Computed values

Q: What does HSE06-D3(BJ)//r2SCAN+rVV10 give for the reaction O-H* + Hf(MeCp)2Me2 → O-Hf(MeCp)2Me* + CH4 (Hf(MeCp)2Me2 = dimethylbis(methylcyclopentadienyl)hafnium) at a full inhibitor layer of acetylacetone (enol) (bound by Hacac + OH* → C5H7O2* + H2O; 3.3 per nm²), less one molecule per cell, on amorphous HfO2 surface bearing 6.7 OH groups per nm² (1.19 nm² supercell) (remark: not checked against measurements; a surface atom is drawn up, over an unknown barrier; an unconfirmed saddle; one patch of a glass that a learned potential made)?
A: The transition-state energy (relative to the separated reactants) is 1.10 eV, the activation barrier (from the adsorbed state) is 1.90 eV and the shift of the transition-state energy by the inhibitor (inhibited less uninhibited surface, each at its best site) is 1.73 eV.

Task: estimate the rev-vdW-DF2//r2SCAN+rVV10 result for the reaction O-H* + HfCl4 → O-HfCl3* + HCl at a full inhibitor layer of (tert-butyl)(dimethylamino)dimethylsilane (bound by SiMe2(tBu)(NMe2) + H* → SiC6H15* + C2H7N; 2.1 per nm²), less one molecule per cell, on amorphous SiO2 with 4.1 OH per nm² (1.45 nm² cell) (remark: not checked against measurements; one patch of a glass that a learned potential made; the slab has a lower form).
Answer: transition-state energy (relative to the separated reactants) -0.33 eV, activation barrier (from the adsorbed state) 0.52 eV, shift of the transition-state energy by the inhibitor (inhibited less uninhibited surface, each at its best site) 0.14 eV, reaction energy (from the separated reactants to the adsorbed products) -0.47 eV and reaction energy (from the separated reactants to the separated products) -0.30 eV

Q: What does optB88-vdW//r2SCAN+rVV10 give for H2O adsorbed on a full inhibitor layer of benzenethiol (bound by PhSH → C6H5S* + ½ H2; 5.4 per nm²) on clean Cu(111) (1.48 nm² supercell) (remark: r2SCAN+rVV10 missed its lab check on layers' densities and losses; includes a rearrangement of the surface)?
A: The molecular adsorption energy (negative if bound) is 0.11 eV.

Q: What does r2SCAN+rVV10 give for the reaction LaCp3 → C15H14La* + H* (by C-H scission; LaCp3 = tris(cyclopentadienyl)lanthanum) at a full inhibitor layer of aniline (bound by aniline → C6H6N* + ½ H2; 2.7 per nm²) on bare W(110) (1.48 nm² cell) (remark: an unconfirmed saddle; the inhibitors move aside, over an unknown barrier)?
A: The Bader charge of the reacting W atom at the transition state is 0.29 e, the Bader charge of the reacting C atom at the transition state is -0.38 e and the Bader charge of the reacting H atom at the transition state is -0.12 e.

Q: What does r2SCAN+rVV10 give for the reaction Ru(EtCp)2 → C14H17Ru* + H* (by C-H scission; Ru(EtCp)2 = bis(ethylcyclopentadienyl)ruthenium) at a full inhibitor layer of aniline (bound by aniline → C6H6N* + H*; 2.7 per nm²) on bare Pnma-NiSi(010) (b < a, c) (1.13 nm² supercell) (remark: not checked against measurements; the slab has a lower form)?
A: The reaction energy (from the separated reactants to the adsorbed products) is -0.85 eV.

Q: What does transition-state theory on rev-vdW-DF2//r2SCAN+rVV10 give for the reaction MoO2Br2 → MoO2Br* + Br* at a full inhibitor layer of acetylacetone (enol) (bound by Hacac → C5H7O2* + ½ H2; 3.4 per nm²), less one molecule per cell, on clean (100) surface of TiN (surface cell area 1.78 nm², p = 10 Pa) (remark: not checked against measurements; from a constrained structure, not a true saddle; the top may be a constrained point on the way into the layer; with estimated vibrations)?
A: The log10 of the reverse rate constant in s⁻¹ (400 °C) is -12.1 and the log10 of the reaction probability per collision (400 °C) is -1.7.

Q: What does transition-state theory on optB88-vdW//r2SCAN+rVV10 give for bis(cyclopentadienyl)dimethylhafnium adsorbed on a full inhibitor layer of butanethiol (bound by BuSH → C4H9S* + ½ H2; 5.7 per nm²), less one molecule per cell, on clean Ru(0001) (1.57 nm² supercell) (remark: not checked against measurements; with estimated vibrations)?
A: The Arrhenius activation energy of molecular desorption (250 °C) is 0.78 eV, the log10 of the rate constant of molecular desorption in s⁻¹ (150 °C) is 8.5, the log10 of the rate constant of molecular desorption in s⁻¹ (250 °C) is 10.3 and the log10 of the rate constant of molecular desorption in s⁻¹ (350 °C) is 11.5.

Q: What does r2SCAN+rVV10 give for the reaction MoO2Cl2 → MoO2Cl* + Cl* at a full inhibitor layer of pyridine (bound by pyridine → C5H4N* + ½ H2; 4.6 per nm²) on clean Mo(110) (1.54 nm² supercell)?
A: The reacting Mo-Cl distance at the transition state (shorter of two) is 2.38 Å and the reacting Mo-Cl distance at the transition state (longer of two) is 3.10 Å.

Q: What does HSE06-D3(BJ)//r2SCAN+rVV10 give for the reaction N-H* + RuCp2 → N-Ru(C5H5)* + CpH (RuCp2 = bis(cyclopentadienyl)ruthenium) on β-Si3N4(0001) surface with 6.0 Cl atoms and 6.0 NH groups per nm² (1.50 nm² supercell) (remark: r2SCAN+rVV10 missed its lab check on barriers; a higher saddle may lie on the way)?
A: The activation barrier (from the adsorbed state) is 5.04 eV and the transition-state energy (relative to the separated reactants) is 4.53 eV.

Task: estimate the transition-state theory on rev-vdW-DF2//r2SCAN+rVV10 result for the reaction MoF6 → MoF5* + F* at a full inhibitor layer of ethanol (bound by EtOH + OH* → C2H5O* + H2O; 5.4 per nm²) on amorphous Al2O3 surface bearing 7.2 OH groups per nm² (surface cell area 1.11 nm², p = 10 Pa) (remark: not checked against measurements; one patch of a glass that a learned potential made; the slab has a lower form; with estimated vibrations).
Answer: log10 of the rate constant of the reaction from the adsorbed state in s⁻¹ (400 °C) 6.4

Task: estimate the HSE06-D3(BJ)//r2SCAN+rVV10 result for the reaction MoO2(acac)* + H2 → MoHO2* + Hacac on amorphous MoO3 with 4.1 OH per nm² (a model of molybdenum's native oxide), carrying the product of O-H* + MoO2(acac)2 → O-MoO2(acac)* + Hacac (1.46 nm² cell) (remark: not checked against measurements; one patch of a glass that a learned potential made; the precursor's own reaction is doubtful).
Answer: reaction energy (from the separated reactants to the separated products) 2.09 eV

Q: What does transition-state theory on r2SCAN+rVV10 give for the reaction MoF6 → MoF5* + F* on hydroxylated wurtzite ZnO(0001) (5.6 bridging OH/nm²) (surface cell area 1.08 nm², p = 10 Pa) (remark: this method missed its lab check on sticking probabilities; includes a rearrangement of the surface; other bonds change too; the polar slab has an unscreened field)?
A: The Arrhenius activation energy of the reaction from the adsorbed state (250 °C) is 0.22 eV, the log10 of the prefactor of the reaction from the adsorbed state in s⁻¹ (250 °C) is 13.1, the log10 of the rate constant of the reaction from the adsorbed state in s⁻¹ (250 °C) is 11.0 and the log10 of the forward rate per site in s⁻¹, ignoring the reverse reaction (250 °C) is 4.2.

Task: estimate the transition-state theory on rev-vdW-DF2//r2SCAN+rVV10 result for the reaction MoCl5 → MoCl3* + Cl* + Cl* (in which further bonds part too) on bare tetragonal W2N(001), β-Mo2N-type (surface cell area 1.46 nm², p = 10 Pa) (remark: this method missed its lab check on sticking probabilities; its electronic state is in doubt; other bonds change too; the product can fall back, so it assumes a further step that takes 1 s; the slab has a lower form).
Answer: log10 of the net rate per site in s⁻¹, ignoring competing reactions (150 °C) 4.0, log10 of the net rate per site in s⁻¹, ignoring competing reactions (250 °C) 3.6, log10 of the net rate per site in s⁻¹, ignoring competing reactions (350 °C) 3.2 and log10 of the net rate per site in s⁻¹, ignoring competing reactions (450 °C) 2.9

Q: What does rev-vdW-DF2//r2SCAN+rVV10 give for the reaction [C4H9O3P]H* + HfCl4 → [C4H9O3P]HfCl3* + HCl at a full inhibitor layer of butylphosphonic acid (bound by BuPO3H2 + OH* → PC4H10O3* + H2O; 1.4 per nm²) on amorphous WO3, OH coverage 4.1 nm⁻² (native WOx model) (1.46 nm² supercell) (remark: not checked against measurements; an unconfirmed saddle; one patch of a glass that a learned potential made)?
A: The transition-state energy (relative to the separated reactants) is -0.51 eV and the activation barrier (from the adsorbed state) is 0.45 eV.

Task: estimate the r2SCAN+rVV10 result for the reaction HfCl4 → HfCl3* + Cl* at a full inhibitor layer of butylphosphonic acid (bound by BuPO3H2 → PC4H10O3* + H*; 2.8 per nm²), less one molecule per cell, on wurtzite CoO(0001) with 5.7 bridging OH per nm² (a model of cobalt's native oxide) (1.40 nm² cell) (remark: not checked against measurements; in the adsorbed product the ligand only bridges to the surface).
Answer: reaction energy (from the separated reactants to the adsorbed products) -2.66 eV